Computed values

DFT (r2SCAN) predicts that N substituting for O (N_O) in m-HfO2 (on the O site with 3 Hf neighbours at a mean 2.08 Å, net spin 1 μB at charge +4 and 0 μB at charge +3, in a metastable form at charge +4) (remark: it has rearranged away from the named sites; one charge is never the lowest (negative U); such barriers missed their lab check, and real ones can be far lower) has a ΔEb for electron capture, q = +4 (classical, from potential energy curves along the configuration coordinate) of 2.04 eV.
r²SCAN+rVV10//rev-vdW-DF2 gives the reaction Mo((CH3)3CN)2(N(CH3)2)2* → Mo((CH3)3CN)2(CH3NCH2)(N(CH3)2)* + H* on Mo(110) precovered with 4.6 NH per nm² (1.75 nm² cell) (remark: the same calculation in rev-vdW-DF2 missed its lab check on clean surfaces' barriers) a forward activation barrier from the adsorbed reactant of 0.47 eV, a transition-state energy referenced to the vapour-phase reactant of -3.51 eV and an ETS(covered) − ETS(clean), both relative to the gas phase of 1.32 eV.
r²SCAN+rVV10 predicts that La/Ta co-doped tetragonal HfO2 (P42/nmc) with 12.5% La and 12.5% Ta on the cation sites (stress-free, one quasi-random Hf24La4Ta4O64 cell) (remark: not checked against measurements; the tetragonal cell is distorted, and is tetragonal only on average) has a pseudocubic lattice parameter, shortest axis of 5.124 Å, a pseudocubic lattice parameter bpc, with apc ≤ bpc ≤ cpc of 5.138 Å and a long-axis lattice parameter of the pseudocubic cell of 5.256 Å.
r²SCAN+rVV10 gives the reaction GeH4(g) → GeH3* + H* (dissociative adsorption) at the two atoms of one dimer (bare Si and bare Si) on clean strained-Si (001) surface (2×1, +1.5% in-plane strain) (2.44 nm² cell) a transition-state interatomic distance of the Ge–Si bond made in the reaction of 2.99 Å, a transition-state interatomic distance of the H–Si bond made in the reaction of 1.60 Å, a R(Ge-H) in the transition-state geometry, bond broken of 1.81 Å and a lower bound on the TS imaginary frequency of 210 1/cm.
HSE06-D3(BJ)//r²SCAN+rVV10 with a CCSD(T) cluster correction gives the etch step (*O)2Si(OH)2 + H2O(g) + H2O(g) → (*O)Si(OH)3 + *OH + H2O(g) (H2O breaking the Si-O back bond, with a second H2O as the proton's relay; once the site has reacted with 1 H2O) on amorphous SiO2 with a surface OH concentration of 4.1 × 10¹⁴ cm⁻² (at the Si that starts bonded to O at 1.61, O at 1.63, O at 1.63 and O at 1.63 Å, whose 1.63 Å bond breaks, 1.45 nm² cell) (remark: not checked against measurements; one patch of a glass that a learned potential made; one site of one small amorphous model; the surface is metastable, as it has a lower form) a combined adsorption energy E_ads of both molecules in the pre-reaction complex (negative if favourable) of -1.29 eV, a ΔE (separated reactants → separated products) of -0.20 eV, a reaction energy from separated reactants to adsorbed products of -0.67 eV and an E_des of the gaseous product of 0.47 eV.
RPBE//r²SCAN+rVV10 gives the etch reaction MgF2(s) + Hhfac(g) → MgF(hfac)(g) + HF(g) of bulk MgF2 (P42/mnm) (remark: only r2SCAN+rVV10 has a lab check's verdict) a net reaction energy per atom removed of 2.31 eV.
HISS predicts that the O-site Cl dopant in a-InGaZnO4 (3 K/ps quench) (at an O site originally bonded to Ga at 1.85 Å, Zn at 1.96 Å, In at 2.16 Å, In at 2.38 Å) (remark: a learned potential made the glass; not checked against measurements; one site in one model) has a (+/−) transition level below the conduction band of -0.43 eV.
ωB97M-V/C-PCM//B3LYP-D4 predicts that the aqueous Ge(SiH3)(OH)2-SiH3 + H3PO4 reaction (Ge–Si cleavage, SiGe cluster model) (3 further explicit waters, etchant at 1 mol/L, direct path with no adduct) (remark: this method missed its lab check; ωB97M-V's barriers for Ge and SiGe are far above those from measured etch rates) has an overall free-energy barrier ΔG‡ (25 °C, largest climb from the reactants or any earlier minimum) of 167.2 kJ mol⁻¹ and a decadic logarithm of the Eyring–Polanyi rate per bond in s⁻¹ at 25 °C with etchant at 1 mol dm⁻³ of -16.5.
B2GP-PLYP-D3(BJ)//ωB97X-D3(BJ) gives the gas-phase dissociative electron attachment e⁻ + (CF3)2CHOH → CF3CHOH + CF3⁻ (parent molecule: hexafluoroisopropanol) (remark: not checked against measurements) a 0 K thermochemical limit for the reaction of 2.03 eV.
HISS gives a regular Si-Si bond site in the near-interface region of SiO2 on (001)-oriented Si0.5Ge0.5 pseudomorphically strained to Si (1.6 Å into the Si0.5Ge0.5 from interface 1, total charge 0, reaction: Si-Si + H2 → Si-H + H-Si) (remark: one path at one site in one model; the reactants have a lower arrangement; not checked against measurements) an initial-state energy on the reaction path, measured from the bare neutral site and isolated H2 of 0.81 eV.
ωB97M-V/C-PCM//B3LYP-D4 gives the aqueous oxidation of the Si-C bond of Si(OSiH3)3-CH3 (a cluster model of a low-k organosilicate) by peracetic acid (3 further explicit waters, etchant at 1 mol/L, multistep oxidation) (remark: this method missed its lab check; in ωB97M-V/SMD it lies below a neighboring minimum, so is no barrier from that side) a G(TS1) − ΣG(isolated reactants) at 25 °C (Si–O bond formation and 3 H transfers) of 101.8 kJ mol⁻¹.
r²SCAN-D4//ωB97X-D3(BJ) predicts that the reaction AsH2Cl(g) + e⁻ → AsH2(g) + Cl⁻(g) (remark: not checked against measurements) has a 0 K thermochemical limit for the reaction of -0.46 eV.
RPBE//rev-vdW-DF2 gives the reaction W(CH3)* + H* → W* + CH4* on W(110) (remark: only an estimate, as no saddle converged) an activation energy Ea (reference: reactants adsorbed separately) of 0.88 eV.
hybrid DFT (HSE06) predicts that V_Si near the interface of Si0.75Ge0.25 grown pseudomorphically on Si(001) (3.4 Å into the Si from interface 1, at a site bonded to 4 Si, Fermi level at the VBM of Si0.75Ge0.25, against Si) (remark: one site in one model; not checked against measurements) has a formation energy for a defect charge of +2 of 4.50 eV, a formation energy for a defect charge of +1 of 4.34 eV, a formation energy for a defect charge of -1 of 4.70 eV and a formation energy for a defect charge of -2 of 5.31 eV.
optB88-vdW//r²SCAN+rVV10 predicts that the reaction [C2H5S]* + Ru(tmm)(CO)3 → [C2H5S]Ru(tmm)(CO)2* + CO (Ru(tmm)(CO)3 = tricarbonyl(trimethylenemethane)ruthenium) at a full inhibitor layer of ethanethiol (bound by EtSH → C2H5S* + ½ H2; 6.3 per nm²), less one molecule per cell, on bare Ru(0001) (1.57 nm² cell) (remark: not checked against measurements; other bonds change too; the top may be a constrained point on the way into the layer) has a TS energy relative to separated reactants of 2.32 eV.
r²SCAN-D4//ωB97X-D3(BJ) predicts that the gas-phase dissociative ionization e⁻ + SOCl2 → SOCl⁺ + Cl + 2 e⁻ (remark: not checked against measurements) has a 0 K thermochemical limit for the reaction of 11.85 eV.
r²SCAN ΔSCF on r²SCAN+rVV10 geometries gives a C atom (bonded to 2 O and C) of intact adsorbed acetic acid on bare TiN(100) (coverage 0.86 per nm²) (remark: not checked against measurements) a C 1s binding energy shift with respect to C bound to 2 O and another C in gaseous AcOH (adsorbate-free surface's work function added) of -4.81 eV, an initial-state contribution to the C 1s core-level shift relative to C bonded to 2 O and C in gas-phase AcOH (work function of the adsorbate-free surface added) of 0.34 eV and a final-state contribution to the C 1s core-level shift relative to C bonded to 2 O and C in gas-phase AcOH after adding the work function of the adsorbate-free surface of -5.15 eV.
harmonic transition-state theory on optB88-vdW//rev-vdW-DF2 predicts that scission of surface-bound Al(C2H5)3 into surface-bound Al(C2H5)2 and C2H5 on the Al/Sc termination of Al3Sc(111) (remark: the same calculation in rev-vdW-DF2 missed its lab check on barriers) has a log10(kf/s⁻¹) at 200 °C of 9.7, a log10(kf/s⁻¹) at 300 °C of 10.1, a log10(kf/s⁻¹) at 400 °C of 10.4, a log10 kb (s⁻¹ per site, unit coverages) at 300 °C of 8.2 and a base-10 logarithm of the reactive sticking coefficient at 300 °C of 0.0.
r²SCAN+rVV10 predicts that ZnEt2 adsorbed on fluorinated β-Ga2O3(010), with 2.9 terminal F and 8.7 bridging F per nm² (coverage 0.73 per nm², intact) (remark: the surface is metastable, as it has a lower form; at best metastable, as a reacted form is lower in r2SCAN+rVV10; a bond of the surface opens) has a min. d(Zn–Ga), adsorbate Zn to surface Ga of 2.79 Å, a min. d(Zn–F), adsorbate Zn to surface F of 2.04 Å, a min. d(C–Ga), adsorbate C to surface Ga of 2.11 Å, a maximum adsorption-induced Zn–C bond length change of 0.275 Å, a largest adsorption-induced change in C-C bond length of 0.028 Å and a maximum adsorption-induced C–H bond length change of 0.012 Å.
rev-vdW-DF2 gives adsorbed HCO on CoSi(100) (mixed Co/Si termination, 13.7 Si/nm² preadsorbed) (1.17 nm² cell) (remark: the surface itself rearranges) a minimum bond length from adsorbed-species carbon to surface silicon of 1.97 Å, a minimum bond length from adsorbed-species oxygen to surface silicon of 1.70 Å, a C-H bond length of the adsorbed species of 1.10 Å and a C-O bond length of the adsorbed species of 1.42 Å.
r²SCAN+rVV10 gives the reaction B-N + NH3 → B-NH2 + H-N of one molecule with one B-N bond in H-containing amorphous SiBCN (8 at.% H, simulated as Si28B24N54C8H10) (at one 1.51 Å bond picked for a low product, with the attacked B bonded to 3 N, and the leaving N to 1 B and 2 Si at angles of 96° and 105° to the bond, in the product) (remark: the glass is a bond-switching model) a distance between the attacked B and the leaving N of 3.45 Å, a B···N separation of the attacked centre and the guest molecule's N of 1.41 Å, a r(N_mol···H_transferred) of 4.59 Å and a N(leaving)–H(transferred) distance of 1.01 Å.
B2GP-PLYP-D3(BJ)//ωB97X-D3(BJ) predicts that gaseous ZnMe2(OMe2) (name: (dimethyl ether)dimethylzinc) (remark: not checked against measurements) has an ionisation energy (vertical) of 8.71 eV and an IE_ad of 7.84 eV.
r²SCAN+rVV10 gives one In atom on free-standing monolayer 1H-MoS2 with Nb in place of one Mo (remark: not checked against measurements) a permeation barrier across the sheet, referenced to the landing site of 8.08 eV.
r²SCAN+rVV10 predicts that TiO2:Al (rutile, 2 Al_Ti + 1 V_O in 8 f.u.) (lowest arrangement found, (101) film at -2% biaxial strain, space group P1, the ideal rutile cell's axes) (remark: not checked against measurements; undoped rutile TiO2 comes out much too soft; includes local shifts around the defects) has a mean polar displacement Δ_Ti along a of 0.027 Å, a mean polar off-centring of titanium along the b axis of 0.028 Å, a mean Ti polar displacement ⟨uc⟩ of 0.043 Å and a P_ion (formal charges) of 10.3 μC cm⁻².